Simulation summary

At the HSE06 hybrid DFT level, a near-interface V_O–H defect in the Al$_2$O$_3$/GaN(0001) stack (2.7 Å deep in a-Al$_2$O$_3$ on Ga-face GaN (0001), interface 1) (remark: one site in one model; one charge is only metastable; this method missed its lab check) shows a Fermi level position above the GaN VBM where the stable charge state changes between +1 and 0 of 4.22 eV. According to HISS, an interstitial H atom near the interface of Si$_3$N$_4$ with GaN(1-100) (2.2 Å deep on the GaN side of interface 2, q = +1 bonds to 1 N, q = -1 bonds to 3 Ga) (remark: one site in one model; a metastable level in HSE06; its rebonding leaves an atom further out short of a bond; the defect moves or rebonds away from this site; the H stays a proton, with its electrons on the stack's own atoms; the same calculation in HSE06 missed its lab check) has a Fermi level position above the GaN VBM where the stable charge state changes between +1 and 0 of 3.69 eV and a Fermi level position above the GaN VBM where the stable charge state changes between 0 and -1 of 3.31 eV. According to r2SCAN meta-GGA, the V_N + 2F defect close to the HfO$_2$/GaN(0001) interface (interface 1 (HfO$_2$ on Ga-polar GaN(0001)), 1.5 Å into the GaN) (remark: one site in one model; one charge is only metastable; includes a wider rearrangement of the stack; the same calculation in HSE06 missed its lab check) has a Fermi level position above the GaN VBM where the stable charge state changes between +1 and 0 of 3.35 eV and a Fermi level position above the GaN VBM where the stable charge state changes between +1 and -1 of 2.80 eV. According to r2SCAN meta-GGA, an N vacancy near the interface of SiO2 on the polar faces of GaN (5.9 Å into the GaN from interface 2, the N face, (000-1), of GaN against SiO2, at a site bonded to 4 Ga) (remark: one site in one model; the same calculation in HSE06 missed its lab check) has a Fermi level position above the GaN VBM where the stable charge state changes between +1 and 0 of 2.29 eV.